1. single Ni adatom on clean α-Al2O3(0001): HSE06+D3(BJ)//r2SCAN+rVV10 (remark: the same calculation in r2SCAN+rVV10 missed its lab check on metal adatoms; functionals disagree on its spin) adsorption energy from the free atom (negative if bound) -1.736 eV